DFT results

Compound; Space group; System; Method; Result
SSe3Ti2; -; 2D sheet, +3% in-plane biaxial strain; GFN1-xTB (tight binding); calculated minimum vertical band gap 0.404 eV
AlCoMnNb; F-43m, cubic; -1% equibiaxial strain in (001); PBEsol; "energy difference ΔE with respect to the unstrained lattice 3.406 meV atom⁻¹; average in-plane normal stress (+ tensile, − compressive) -4.122 GPa"